{"compound": "Ba2Br5", "space_group": "Ibam", "system": "-2.25% biaxial strain in the (001) plane", "method": "GGA-PBEsol", "computed electronic band gap [eV]": 0.00}
{"compound": "NaScSe2 (sodium scandium selenide)", "space_group": "P-3m1, trigonal", "method": "DD-PBE0", "computed minimum vertical band gap [eV]": 2.837}
{"compound": "Ba3SrGa4Si4 (barium strontium gallium silicide)", "space_group": "P-6m2, hexagonal", "method": "DFT-LDA", "remark": "doubtful: it includes the strain energy of another functional's geometry", "formation energy from the elements [eV per atom]": -0.56}
{"compound": "MnPSe4", "space_group": "P-1, triclinic", "method": "r²SCAN", "magnetic moment [μB/atom]": 0.40}
{"compound": "Y2ScInN4", "space_group": "P4mm", "system": "-1% biaxial strain in the (001) plane", "method": "HSE", "computed minimum vertical band gap [eV]": 1.437}
{"compound": "Ga3TeSe2", "space_group": "Cm, monoclinic", "system": "+0.5% biaxial strain in the (001) plane", "method": "r2SCAN+D4", "computed minimum vertical band gap [eV]": 1.196}
{"compound": "Mg2CuI6 (magnesium copper iodide)", "space_group": "C2/m, monoclinic", "method": "HSE", "remark": "doubtful: it includes the strain energy of another functional's geometry", "formation energy from the elements [eV per atom]": -0.87}
{"compound": "PtN2O2", "space_group": "R-3m, rhombohedral", "method": "HSE06+D3", "computed electronic band gap [eV]": 3.36}